DFT results

| formula | space group | case | method | remark | result |
|---|---|---|---|---|---|
| cubic Y₂O₃ | - | Cu_Y defect, on Y bonded to 6 O at 2.28 Å on average, magnetization 1 μB per cell at charge +1 and 2 μB per cell at charge 0, not the lowest-energy form at charge 0 | DFT-r2SCAN | a lower electronic state was found; such values missed their lab check | lattice relaxation energy in charge state 0, starting from the relaxed structure of charge state +1 1.40 eV |
| InGaZnO₄ | P2/m | Li_Zn–N_O pair, ordered cation arrangement, at the O site with 2 Ga and 2 Zn nearest neighbours, mean distance 1.99 Å, net magnetization 1 μB in charge state +3 and 2 μB in charge state +2, metastable structure in charge state +2 | DFT-HSE06 | one charge is never the lowest (negative U); from an extrapolated curve; such values missed their lab check | lattice relaxation energy in charge state +2, starting from the relaxed structure of charge state +3 1.14 eV; Huang–Rhys factor S for relaxation in charge state +2 from the geometry of charge state +3 39 |
| Si | - | Nᵢ–Oᵢ pair, net spin moment: 1 μB for charge 0, 0 μB for charge -1 | DFT-HSE06 | one charge is never the lowest (negative U); such values missed their lab check | lattice relaxation energy in charge state 0, starting from the relaxed structure of charge state -1 0.23 eV; Huang–Rhys factor S for relaxation in charge state 0 from the geometry of charge state -1 12; ħΩ (charge 0, 0/-1 configuration coordinate) 20 meV; lattice relaxation energy in charge state -1, starting from the relaxed structure of charge state 0 0.19 eV; Huang–Rhys factor S for relaxation in charge state -1 from the geometry of charge state 0 9.4; ħΩ (charge -1, 0/-1 configuration coordinate) 21 meV |
| hexagonal La₂O₃ | P3̄m1 | Si_La defect, total spin moment of 1 μB in the 0 charge state and 0 μB in the -1 charge state, with a metastable structure in the -1 charge state | HISS | one charge is never the lowest (negative U); depends on the cell's size; such values missed their lab check | lattice relaxation energy in charge state 0, starting from the relaxed structure of charge state -1 0.78 eV; Huang–Rhys factor S for relaxation in charge state 0 from the geometry of charge state -1 23; ħΩ (charge 0, 0/-1 configuration coordinate) 26 meV; ħΩ (charge -1, 0/-1 configuration coordinate) 25 meV |
| low quartz (SiO₂) | - | P_Si–Hᵢ pair, total spin moment of 1 μB in the -1 charge state and 0 μB in the -2 charge state, with a metastable structure in the -1 charge state | DFT-r2SCAN | one charge is never the lowest (negative U); the pair isn't bound at some charges; such values missed their lab check | lattice relaxation energy in charge state -1, starting from the relaxed structure of charge state -2 1.40 eV; Huang–Rhys factor S for relaxation in charge state -1 from the geometry of charge state -2 48; ħΩ (charge -1, -1/-2 configuration coordinate) 24 meV; lattice relaxation energy in charge state -2, starting from the relaxed structure of charge state -1 1.75 eV; Huang–Rhys factor S for relaxation in charge state -2 from the geometry of charge state -1 53; ħΩ (charge -2, -1/-2 configuration coordinate) 28 meV |
| α-Al₂O₃ | - | F_O–Hᵢ pair, net spin moment: 1 μB for charge +1, 0 μB for charge 0 | DFT-r2SCAN | one charge is never the lowest (negative U); such values missed their lab check | lattice relaxation energy in charge state +1, starting from the relaxed structure of charge state 0 2.91 eV; lattice relaxation energy in charge state 0, starting from the relaxed structure of charge state +1 2.62 eV |
| HfSiO₄ | I4₁/amd | Zn_Hf defect, total spin moment of 0 μB in the 0 charge state and 1 μB in the -1 charge state, with a metastable structure in the -1 charge state | HISS | a lower electronic state was found; one charge is never the lowest (negative U); such values missed their lab check | lattice relaxation energy in charge state 0, starting from the relaxed structure of charge state -1 3.30 eV; lattice relaxation energy in charge state -1, starting from the relaxed structure of charge state 0 5.35 eV |
| AlN | - | Alᵢ defect, total spin moment of 0 μB in the +3 charge state and 1 μB in the +2 charge state, with a metastable structure in the +2 charge state | DD-r2SCAN | one charge is never the lowest (negative U); such values missed their lab check | lattice relaxation energy in charge state +3, starting from the relaxed structure of charge state +2 1.81 eV |
| GaAs | - | Zn_Ga–V_As pair, total spin moment of 1 μB in the +1 charge state and 0 μB in the 0 charge state, with a metastable structure in the 0 charge state | DD-r2SCAN | one charge is never the lowest (negative U); such values missed their lab check | lattice relaxation energy in charge state 0, starting from the relaxed structure of charge state +1 0.71 eV |
| monoclinic ZrO₂ | - | La_Zr defect, net spin moment: 3 μB for charge +2, 2 μB for charge +1 | DD-r2SCAN | the same atoms are lower as another defect; from an extrapolated curve; such values missed their lab check | lattice relaxation energy in charge state +2, starting from the relaxed structure of charge state +1 1.10 eV; Huang–Rhys factor S for relaxation in charge state +2 from the geometry of charge state +1 29 |
| rutile SnO₂ | P4₂/mnm | Mg_Sn defect, net spin moment: 1 μB for charge -1, 0 μB for charge -2 | HISS | such values missed their lab check | lattice relaxation energy in charge state -1, starting from the relaxed structure of charge state -2 1.37 eV; Huang–Rhys factor S for relaxation in charge state -1 from the geometry of charge state -2 41; ħΩ (charge -1, -1/-2 configuration coordinate) 29 meV; lattice relaxation energy in charge state -2, starting from the relaxed structure of charge state -1 1.45 eV; Huang–Rhys factor S for relaxation in charge state -2 from the geometry of charge state -1 39; ħΩ (charge -2, -1/-2 configuration coordinate) 33 meV |
| ordered Ge₀.₂₅Si₀.₇₅ | P4̄m2 | Co_Si defect, at the 1c lattice site of an ordered alloy, surrounded by 4 silicon atoms averaging 2.36 Å from the site | r2SCAN with HSE06 band edges | unreliable, as a larger cell changes the relaxation energy greatly; this method missed its lab check on levels | lattice relaxation energy for electron capture by the +1 charge state 0.18 eV |
| monoclinic HfO₂ | - | Niᵢ defect, net spin moment: 0 μB for charge +2, 1 μB for charge +1 | DD-r2SCAN | a lower electronic state was found; such values missed their lab check | lattice relaxation energy in charge state +2, starting from the relaxed structure of charge state +1 1.39 eV; Huang–Rhys factor S for relaxation in charge state +2 from the geometry of charge state +1 26; ħΩ (charge +2, +2/+1 configuration coordinate) 48 meV; lattice relaxation energy in charge state +1, starting from the relaxed structure of charge state +2 1.40 eV; Huang–Rhys factor S for relaxation in charge state +1 from the geometry of charge state +2 29; ħΩ (charge +1, +2/+1 configuration coordinate) 43 meV |
| MgO | - | Mn_Mg defect, net spin moment: 4 μB for charge +1, 5 μB for charge 0 | DFT-r2SCAN | such values missed their lab check | lattice relaxation energy in charge state +1, starting from the relaxed structure of charge state 0 1.45 eV; Huang–Rhys factor S for relaxation in charge state +1 from the geometry of charge state 0 21; ħΩ (charge +1, +1/0 configuration coordinate) 63 meV; lattice relaxation energy in charge state 0, starting from the relaxed structure of charge state +1 1.66 eV; Huang–Rhys factor S for relaxation in charge state 0 from the geometry of charge state +1 24; ħΩ (charge 0, +1/0 configuration coordinate) 64 meV |
| 4H-SiC | P63mc | O on C's site next to a vacancy of C, on the hexagonal site of C and the quasi-cubic site of C, net spin 0 μB at charge +2 and 1 μB at charge +1 | DFT-r2SCAN | such values missed their lab check | lattice relaxation energy in charge state +2, starting from the relaxed structure of charge state +1 0.50 eV; Huang–Rhys factor S for relaxation in charge state +2 from the geometry of charge state +1 12; ħΩ (charge +2, +2/+1 configuration coordinate) 38 meV; lattice relaxation energy in charge state +1, starting from the relaxed structure of charge state +2 0.56 eV; Huang–Rhys factor S for relaxation in charge state +1 from the geometry of charge state +2 12; ħΩ (charge +1, +2/+1 configuration coordinate) 42 meV |
| ordered Hf₀.₅Zr₀.₅O₂ | Pc | Y_Zr–Hᵢ pair, net spin moment: 0 μB for charge 0, 1 μB for charge -1 | DFT-r2SCAN | one charge is never the lowest (negative U); one charge would lose its carrier to a band; from an extrapolated curve; such values missed their lab check | lattice relaxation energy in charge state -1, starting from the relaxed structure of charge state 0 1.01 eV; Huang–Rhys factor S for relaxation in charge state -1 from the geometry of charge state 0 22 |
| ZnO | - | Bi_Zn defect, net spin moment: 0 μB for charge +3, 1 μB for charge +2 | DFT-HSE06 | such values missed their lab check | lattice relaxation energy in charge state +3, starting from the relaxed structure of charge state +2 1.02 eV; lattice relaxation energy in charge state +2, starting from the relaxed structure of charge state +3 1.12 eV |
| beta-Si3N4 | P63/m | P on Si's site next to interstitial O, net spin 0 μB at charge +1 and 1 μB at charge 0, in a metastable form at charge 0 | DFT-HSE06 | the pair isn't bound at some charges; such values missed their lab check | lattice relaxation energy in charge state +1, starting from the relaxed structure of charge state 0 1.85 eV; Huang–Rhys factor S for relaxation in charge state +1 from the geometry of charge state 0 30; ħΩ (charge +1, +1/0 configuration coordinate) 58 meV; lattice relaxation energy in charge state 0, starting from the relaxed structure of charge state +1 1.33 eV; Huang–Rhys factor S for relaxation in charge state 0 from the geometry of charge state +1 21; ħΩ (charge 0, +1/0 configuration coordinate) 58 meV |
| tetragonal SrTiO₃ | I4/mcm | V_Ti defect, net spin moment: 1 μB for charge -3, 0 μB for charge -4 | DD-r2SCAN | one charge is never the lowest (negative U); depends on the cell's size; may include a distortion of the host itself; from an extrapolated curve; such values missed their lab check | lattice relaxation energy in charge state -3, starting from the relaxed structure of charge state -4 1.53 eV; Huang–Rhys factor S for relaxation in charge state -3 from the geometry of charge state -4 43 |